Simulation summary

At the DFT-HSE06 level, a Ga_Al-V_N pair in wurtzite AlN in P63mc, #186 (charge +2, spin 1/2, about Cs symmetry, nucleus: Al with 3 N at 1.82 Å, 3.63 Å from the atom with the most spin) (remark: the isotropic part lacks core polarization) shows an isotropic ²⁷Al hyperfine coupling a of -7.21 MHz and an axial ²⁷Al hyperfine coupling b (A∥ = a + 2b) of 2.18 MHz.
At the DFT-HSE06 level, a Ga_Al-Ge_Al pair in α-Al2O3 in R-3c, #167 (charge 0, spin 1/2, about C3 symmetry, nucleus: Al with 6 O at 1.84 to 1.99 Å, 3.47 Å from the atom with the most spin, mean of 3 alike) (remark: this charge is never the stable one; the isotropic part lacks core polarization) shows an isotropic ²⁷Al hyperfine coupling a of 3.49 MHz and an axial ²⁷Al hyperfine coupling b (A∥ = a + 2b) of 0.74 MHz.